## Cu7Tl in Fm-3m
r2SCAN meta-GGA results
crystallographic density Dx: 10.37 g cm⁻³
mean NN distance: 2.639 Å
a-axis lattice constant: 7.463 Å
mean bond length between the Tl site and its 12 nearest neighbours: 2.639 Å

## S8 Sn3 V1 in P3m1
r2SCAN+D3(BJ) results
net magnetization: 0.08 μ_B/atom

## Ba2SnZr3O9 in P4/mmm
DFT (PBEsol) results
formation energy: -3.09 eV atom⁻¹

## 1T-titanium(IV) selenide, +1.5% strain along [11-20], no Poisson relaxation
MGGAC results
density of states N(E) averaged over approximately EF ± 0.2 eV: 0.121 states/eV per atom